First-principles data

Compound & Symmetry & System & Theory & Remark & Result \\
\hline
Ir2Ni4GaSi & P-4m2 & - & GGA-PBEsol & - & lattice constant a 3.744 Å; lattice constant c 6.784 Å \\
Sn3S5Se & P31m & sheet, 1 layer & r2SCAN+D3(BJ)-ATM+SOC & doubtful & ionization potential 6.86 eV \\